At the DFT (r2SCAN) level, Hg₂S₂O₇ (space group C2, #5) shows an energy of formation of -1.08 eV per atom.

At the DFT (r2SCAN) level, Li₃CuBeS₃ (space group Cm, #8) shows a net moment of 0.00 μB per atom.

At the DFT (r2SCAN) level, β-NaAlO₂ shows a volume of 12.3 Å³ per atom.

According to r2SCANh, PdTiO₄ (space group P2/c, #13) has a net moment of 0.00 μB per atom.